r2SCAN run on BaNb4O6 (space group P4/mmm) finished: calculated density = 6.96 g/cm³, decomposition energy (negative if stable) = -3 meV/atom, atomization energy per atom = 6.74 eV/atom, electronic density of states at the Fermi level N(E_F) = 0.21 per eV per atom
PBEsol run on SbTe2 (space group P-3m1) finished: formation energy from the elements = -0.05 eV/atom
r2SCAN run on Sn₂Ta₂O₇ (space group I4₁md, no. 109) finished: calculated electronic band gap = 1.93 eV
PBEsol with the coupling to phonons run on rock-salt ScAs (space group Fm-3m) finished: γ = 0.73 mJ/(mol K²)
HSE06 run on Ba₃Sc₂O₆ (space group I4/mmm, no. 139) finished: calculated smallest valence-to-conduction band separation at the same k-point = 3.42 eV
r2SCAN run on LiCuS4 (space group Pna21) finished: calculated density = 3.24 g/cm³, decomposition energy (negative if stable) = 57 meV/atom, atomization energy per atom = 3.30 eV/atom, electronic density of states at the Fermi level N(E_F) = 0.57 per eV per atom
rev-vdW-DF2 run on bismuth thioiodide (space group P4/nmm, no. 129) finished: net spin moment = 0.00 μ_B/atom
r2SCAN run on dilithium nickel tetrafluoride (space group I4/mmm, no. 139) finished: volume per atom = 9.7 Å^3/atom
at 1550 nm, r²SCAN carried to HSE06's gap by Miller's rule run on SrHgCl₄ (space group I4̄2m, no. 121), wavelength: 1550 finished: maximum phase-matched d_eff at 1550 nm = 0.00 pm/V, nonlinear optical figure of merit d²/n³ for phase matching at 1550 nm = 0.00 pm²/V², powder d_eff (λ = 1550 nm) = 2.00 pm/V, largest nonlinear optical coefficient d over all directions at 1550 nm with all waves co-polarised = 2.74 pm/V
r²SCAN+rVV10 run on In₄Ga₃Se₃ (space group P3̄, no. 147), spin-restricted finished: volume per atom = 25.4 Å^3/atom
r²SCAN+rVV10 run on CsIn(SeO₃)₂ (space group R3̄m, no. 166) (remark: with a line 89% as strong at 147 cm⁻¹) finished: dominant Raman peak position (120–400 cm⁻¹ window) = 381 cm^-1
r2SCAN run on NaAuSb2I8 (space group C2/m) finished: volume per atom = 41.5 Å^3/atom
HSE06 run on Y₂O₂IBr (space group R3m, no. 160) finished: calculated smallest valence-to-conduction band separation at the same k-point = 3.44 eV
LDA run on orthorhombic OsB2 (space group Pmmn) finished: inverse absorption coefficient α⁻¹ at 30.4 nm from time-dependent density functional theory = 24.4 nm, inverse absorption coefficient α⁻¹ at 58.4 nm from time-dependent density functional theory = 5.2 nm, reflectance at a wavelength of 30.4 nm from time-dependent density functional theory = 1.61 %, reflectance at a wavelength of 58.4 nm from time-dependent density functional theory = 36.5 %
r2SCAN run on BaSrO₂ (space group Pmmn, no. 59), temperature: 300, carriers: holes, doping: 19 finished: ratio of POP to total scattering rate for holes in the pristine crystal at T = 300 K = 91 %, polar optical phonon scattering rate of holes in the pure crystal at 300 K = 190.7 per ps, DP constant for holes = 3.5 eV, ion-clamped dielectric constant passed to AMSET = 3.7, ε_s (AMSET input) = 32.6, effective energy of the polar optical phonons = 51 meV
r2SCAN run on Lu2Au3 (space group I4/mmm) finished: calculated density = 15.21 g/cm³, decomposition energy (negative if stable) = 19 meV/atom, atomization energy per atom = 4.69 eV/atom, electronic density of states at the Fermi level N(E_F) = 0.44 per eV per atom